Simulation summary

Crystal  Space group  Theory  Result
InGaPSb  R3m  MACE-MPA-0 (machine-learned potential)  V/N 28.7 Å³/atom
HfZrS4  P2/m  GGA-PBE  calculated minimum vertical band gap 0.934 eV